compound; space group; system; functional; remark; result; experimental value
Na2AgScCl6; R-3; -; PBEsol; -; "harmonic mean of the directional hole effective masses 1.452 m_0; VRH shear modulus G 9.01 GPa; E_Hill 24.70 GPa; elastic stiffness constant C11 41.44 GPa; elastic stiffness constant C12 25.74 GPa; elastic stiffness constant C13 26.78 GPa"; -
Ga7NP3Bi3; R3m, no. 160; -; PET-OMat-S (machine-learned potential); without LO-TO splitting; highest Γ-point phonon frequency 543 cm-1; -
Mg3Zn2HgS6; P3m1; -; HSE06; -; formation energy -1.1 eV per atom; -
10H-SiC; P3m1; +1% biaxial strain in the (10-10) plane, other dimensions held; HSE06; -; calculated direct gap Eg,dir 4.095 eV; unstrained SiC (3C, F-43m): smallest direct gap 5.8 eV (X5v-X1c critical point transition, assigned with band calculation, reflectivity)
Mg-Au-Zn-Ga compound MgAu2ZnGa; P3m1, no. 156; -; PBEsol; -; "density of states within about 0.2 eV of the Fermi energy 0.245 states/eV per atom; VRH shear modulus G 22.94 GPa; E_Hill 63.61 GPa; elastic stiffness constant C11 125.5 GPa; elastic stiffness constant C12 57.29 GPa; elastic stiffness constant C13 73.67 GPa"; -
CuGa3P2Te2; P-4m2, no. 115; same cell size and shape as CuGa3P2Se2; MACE-MPA-0 (machine-learned potential); -; min. optical phonon freq. at Γ (imag. as negative) 38.38 cm-1; -
YAlO2S; P4mm; -; PBEsol; doubtful; harmonic mean of the directional hole effective masses 0.765 m_0; -
Pt-Cu-Ga compound Pt2CuGa; P4/mmm, no. 123; -; MACE-MPA-0 (machine-learned potential); -; V/N 14 Å³ per atom; -
LuGaNb2O8 (lutetium gallium niobium oxide); Cm, no. 8; -; MACE-MPA-0 (machine-learned potential); -; V/N 14 Å³ per atom; -
ZnCuSnSiAs4; I-4, no. 82; -; PBEsol; -; "longitudinal sound velocity vl (polycrystalline) 4.419 km s⁻¹; transverse wave speed cT in a polycrystalline solid 2.152 km s⁻¹; Debye temperature from elastic constants 255.6 K"; -
Ti4ZnInC2 (titanium zinc indium carbide); P-6m2, no. 187; -; PBEsol; -; V/N 14 Å³ per atom; -
TiNb3Si8 (titanium niobium silicide); Cm, no. 8; -; vdW-DF; doubtful: it includes the strain energy of another functional's geometry; formation energy -0.2 eV per atom; -
BeZn3Te4; P-43m; -3% biaxial strain in the (001) plane; r2SCAN; without LO-TO splitting; highest Γ-point phonon frequency 434 cm-1; -
full-Heusler MnFe2Si; -; -; MACE-MPA-0 (machine-learned potential); -; min. optical phonon freq. at Γ (imag. as negative) 198.4 cm-1; -
Ag4LaY; F-43m; -; HSE06; -; bulk elastic modulus 65 GPa; -
Y2CuAgSe4; Cm; -; r2SCAN; -; V/N 25 Å³ per atom; -
TiCu2Zn; F-43m; -; HSE06; -; calculated E_gap 0.0 eV; -
BaLuO6Br; P312, no. 149; -; MACE-MPA-0 (machine-learned potential); -; "VRH shear modulus G 24.22 GPa; E_Hill 64.95 GPa; elastic stiffness constant C11 136.1 GPa; elastic stiffness constant C12 81.72 GPa; elastic stiffness constant C13 34.79 GPa; elastic stiffness constant C33 80.92 GPa"; -
Ti2NbZn; I4/mmm; -; PBEsol; -; "elastic stiffness constant C13 102.9 GPa; elastic stiffness constant C33 188.7 GPa; elastic stiffness constant C44 54.60 GPa; Drude plasma energy ħω_p averaged over directions 4.121 eV; ħω_p,ab 4.021 eV; ħω_p,c 4.313 eV"; -
MnAg3S4; I-42m; -; HSE06; -; magnetization M 0.2 μB per atom; -
LuSc2S4 (lutetium scandium sulfide); C2/m, no. 12; -; r2SCAN; -; V/N 21 Å³ per atom; -
strontium gallate; P21/m, no. 11; -; PBEsol; -; "min. optical phonon freq. at Γ (imag. as negative) 95.39 cm-1; ε∞ (isotropic average) 3.929; long-wavelength index of refraction (isotropic average) 1.982"; -
CdHg5S2Se4; P1, no. 1; -; Stillinger-Weber (force field); without LO-TO splitting; highest Γ-point phonon frequency 344 cm-1; -
Al3N2P; P3m1, no. 156; -; r2SCAN; -; min. optical phonon freq. at Γ (imag. as negative) 128.7 cm-1; -
ordered Sc0.5Ga0.5N; P4/nmm, no. 129; -; rSCAN; doubtful: it includes the strain energy of another functional's geometry; formation energy -1.2 eV per atom; -
Cd2Hg2SeS2Te; Pm, no. 6; uniaxially strained by +1% along [010]; r2SCAN; -; "strain energy Es 0.382 meV/atom; σ (uniaxial, tension positive) 0.425 GPa"; -
Tl2CdZnF6; P4/mmm; at 8 GPa; PET-MAD-S 1.6 (machine-learned potential); -; V/N 14 Å³ per atom; -
SrCaNI; P-3m1, no. 164; -0.5% isotropic strain within the (0001) plane; PBE0+SOC; -; calculated E_gap 3.7 eV; -
Li-Nb-Cu compound LiNbCu4; F-43m, no. 216; -; vdW-DF-cx; -; density of states within about 0.2 eV of the Fermi energy 0.688 states/eV per atom; -
HInO2; R3m, no. 160; -; r2SCAN; -; "mass per unit volume 5.516 g/cc; average nearest-neighbor distance 1.430 Å; lattice constant a 3.325 Å; c-axis length 13.95 Å; average nearest-neighbor distance at the 6-coordinate In site 2.192 Å"; HInO2 (Pmn21): density 6.25 g/cm³ (X-ray density)
HgTl2PbCl4 (mercury thallium lead chloride); C2/m, no. 12; -3% equibiaxial strain in (100), other strain components zero; SevenNet-l3i5 (machine-learned potential); doubtful: it relaxed to a cell whose proportions differ from the given one's by over 8%; "strain energy Es 3.591 meV/atom; average in-plane stress (tensile positive) -0.636 GPa"; -
Ba-Sr-Pb compound BaSrPb; F-43m, no. 216; -; LDA; -; "longitudinal sound velocity vl (polycrystalline) 2.718 km s⁻¹; transverse wave speed cT in a polycrystalline solid 1.433 km s⁻¹; Debye temperature from elastic constants 135.2 K"; -